| Compound | Space group | Method | Result |
|---|---|---|---|
| C12H8F2N2O2 | P-1 | r2SCAN+rVV10 | hole effective mass at 2° from the a axis 1.1 m_0; hole effective mass at 15 degrees from the crystallographic c direction 19 m_0 |
| vanadium(III) metaphosphate (VP3O9) | P2_12_12_1 | r2SCAN+U | hole effective mass along the c axis 26 m_0 |